Calculated properties

Formula, Case, Theory, Surface energy γ [J m⁻²]
(010)-oriented orthorhombic cobalt diselenide surface, 17.2-Å-thick slab, r²SCAN, 0.36